Computed values

1. full-Heusler AlCo2Mn: PET-OMat-S (machine-learned potential) bulk modulus B0 209 GPa
2. MoS3 (Pnma), +1.2% biaxial strain in the (001) plane: non-SCC DFTB+LJ (tight binding) (remark: doubtful) me* 2.43 m₀